We ran detailed balance with unit sticking on rev-vdW-DF2 on SiF2I2 adsorbed on Si-terminated hexagonal MoSi2(10-11) (remark: this method missed its lab check on binding energies) and found that its common logarithm of the desorption rate coefficient k_des in s⁻¹ at 200 °C is 11.8, its common logarithm of the desorption rate coefficient k_des in s⁻¹ at 300 °C is 12.7 and its common logarithm of the desorption rate coefficient k_des in s⁻¹ at 400 °C is 13.2.
We ran detailed balance with unit sticking on r²SCAN+rVV10//rev-vdW-DF2 on N2* on Si-terminated CoSi2(111) (remark: the same calculation in rev-vdW-DF2 missed its lab check on binding energies) and found that its common logarithm of the desorption rate coefficient k_des in s⁻¹ at 200 °C is 12.3, its common logarithm of the desorption rate coefficient k_des in s⁻¹ at 300 °C is 12.3 and its common logarithm of the desorption rate coefficient k_des in s⁻¹ at 400 °C is 12.3.
We ran detailed balance with unit sticking on optB88-vdW//rev-vdW-DF2 on the HCN/Ru(0001) adsorption system (remark: the same calculation in rev-vdW-DF2 missed its lab check on binding energies) and found that its common logarithm of the desorption rate coefficient k_des in s⁻¹ at 200 °C is -2.7, its common logarithm of the desorption rate coefficient k_des in s⁻¹ at 300 °C is 0.7 and its common logarithm of the desorption rate coefficient k_des in s⁻¹ at 400 °C is 3.1.
We ran detailed balance with unit sticking on rev-vdW-DF2 on AlI adsorbed on Mo(111) (remark: this method missed its lab check on binding energies) and found that its common logarithm of the desorption rate coefficient k_des in s⁻¹ at 200 °C is -23.8, its common logarithm of the desorption rate coefficient k_des in s⁻¹ at 300 °C is -16.8 and its common logarithm of the desorption rate coefficient k_des in s⁻¹ at 400 °C is -12.0.
We ran detailed balance with unit sticking on optB88-vdW//rev-vdW-DF2 on the Si2H6/W(110) adsorption system (remark: the same calculation in rev-vdW-DF2 missed its lab check on binding energies; an adsorbate has partly split) and found that its common logarithm of the desorption rate coefficient k_des in s⁻¹ at 200 °C is -28.3, its common logarithm of the desorption rate coefficient k_des in s⁻¹ at 300 °C is -20.2 and its common logarithm of the desorption rate coefficient k_des in s⁻¹ at 400 °C is -14.6.
We ran detailed balance with unit sticking on r²SCAN+rVV10//rev-vdW-DF2 on AlCl* on Al/Ni-terminated NiAl(110) (remark: the same calculation in rev-vdW-DF2 missed its lab check on binding energies) and found that its common logarithm of the desorption rate coefficient k_des in s⁻¹ at 200 °C is -14.1, its common logarithm of the desorption rate coefficient k_des in s⁻¹ at 300 °C is -8.9 and its common logarithm of the desorption rate coefficient k_des in s⁻¹ at 400 °C is -5.3.
We ran detailed balance with unit sticking on rev-vdW-DF2 on SiI3OCH(CH3)2/C49-TiSi2(021) (Si-terminated, a < c < b) (remark: this method missed its lab check on binding energies) and found that its common logarithm of the desorption rate coefficient k_des in s⁻¹ at 200 °C is 10.1, its common logarithm of the desorption rate coefficient k_des in s⁻¹ at 300 °C is 11.4 and its common logarithm of the desorption rate coefficient k_des in s⁻¹ at 400 °C is 12.3.
When SiH3I adsorbed at the Ni-terminated (100) face of δ-Ni2Si, with axes b < a < c is calculated with detailed balance with unit sticking on rev-vdW-DF2 (remark: this method missed its lab check on binding energies), the common logarithm of the desorption rate coefficient k_des in s⁻¹ at 200 °C is -7.6, the common logarithm of the desorption rate coefficient k_des in s⁻¹ at 300 °C is -3.4 and the common logarithm of the desorption rate coefficient k_des in s⁻¹ at 400 °C is -0.5.
We ran detailed balance with unit sticking on optB88-vdW//rev-vdW-DF2 on adsorbed Zn(C2H5)(hfac) on rhodium (111) (hfac: hexafluoroacetylacetonate) (remark: the same calculation in rev-vdW-DF2 missed its lab check on binding energies) and found that its common logarithm of the desorption rate coefficient k_des in s⁻¹ at 200 °C is -8.7, its common logarithm of the desorption rate coefficient k_des in s⁻¹ at 300 °C is -3.7 and its common logarithm of the desorption rate coefficient k_des in s⁻¹ at 400 °C is -0.3.
We ran detailed balance with unit sticking on optB88-vdW//rev-vdW-DF2 on cyclo[CH2CH2CH2CH2CH2CH2] adsorbed on Ir(111) (remark: the same calculation in rev-vdW-DF2 missed its lab check on binding energies) and found that its common logarithm of the desorption rate coefficient k_des in s⁻¹ at 200 °C is 7.0, its common logarithm of the desorption rate coefficient k_des in s⁻¹ at 300 °C is 8.5 and its common logarithm of the desorption rate coefficient k_des in s⁻¹ at 400 °C is 9.5.
When cyclo-[C(CHCH3)CHCHCHCH] on Al-terminated RuAl(100) is calculated with detailed balance with unit sticking on RPBE//rev-vdW-DF2 (remark: the same calculation in rev-vdW-DF2 missed its lab check on binding energies), the common logarithm of the desorption rate coefficient k_des in s⁻¹ at 200 °C is 3.9, the common logarithm of the desorption rate coefficient k_des in s⁻¹ at 300 °C is 6.5 and the common logarithm of the desorption rate coefficient k_des in s⁻¹ at 400 °C is 8.2.
When Co(tmeda)Cl2 adsorbed on Al/Co-terminated CoAl(110) (tmeda: tetramethylethylenediamine) is calculated with detailed balance with unit sticking on rev-vdW-DF2 (remark: this method missed its lab check on binding energies; some starts fell apart, so it may be short-lived), the common logarithm of the desorption rate coefficient k_des in s⁻¹ at 200 °C is -2.2, the common logarithm of the desorption rate coefficient k_des in s⁻¹ at 300 °C is 1.4 and the common logarithm of the desorption rate coefficient k_des in s⁻¹ at 400 °C is 4.0.
When Ir(CH2CHCH2)(CO)3* on Al/Ir-terminated IrAl(110) is calculated with detailed balance with unit sticking on RPBE//rev-vdW-DF2 (remark: the same calculation in rev-vdW-DF2 missed its lab check on binding energies; some starts fell apart, so it may be short-lived), the common logarithm of the desorption rate coefficient k_des in s⁻¹ at 200 °C is 2.6, the common logarithm of the desorption rate coefficient k_des in s⁻¹ at 300 °C is 5.6 and the common logarithm of the desorption rate coefficient k_des in s⁻¹ at 400 °C is 7.7.